formula  symmetry  method  modulus of elasticity in shear [GPa]  Young's modulus E [GPa]
MnIr5  C2/m  r2SCAN  192  478
Be15VO16  P1  r2SCAN  111  284
ZnCN2  I-42d  r2SCAN  24  65
Y6Ag5Tl  Cmmm  r2SCAN  30  79
HgCd4Te5  I-4  r2SCAN  14  38
Sc2MnNi3  R-3m  r2SCAN  66  169
rocksalt lanthanum antimonide  Fm-3m  r2SCAN+rVV10  34  84
PrNi2Pt3  P6/mmm  r2SCAN  81  211
leiteite zinc metaarsenite  -  r2SCAN+rVV10  22  56
Mg3Te2Se  Cc  r2SCAN  15  40
MoNiP2  P6_3/mmc  r2SCAN  117  294
Ni13In9  C2/m  PBEsol  54  144